DFT results

At the transition-state theory on optB88-vdW//r²SCAN+rVV10 (no better than guessing on published processes) level, the initial uptake of MoOCl4 after the inhibitor bis(dimethylamino)dimethylsilane (100 Pa; a layer with a one-molecule gap in each cell wherever it stays) on pair of bare Mo(110) and, as its reference, amorphous SiO2 with 4.1 OH/nm² (precursor at 10 Pa) (remark: r2SCAN+rVV10 missed its lab check on sticking probabilities; first steps on ideal surfaces, not a film's selectivity; one patch of a glass that a learned potential made; the slab has a lower form; this approach missed its lab check on selectivity; uptake on Mo(110) is rough) shows a log10[uptake rate on Mo(110) / uptake rate on SiO2] at 250 °C of 4.8.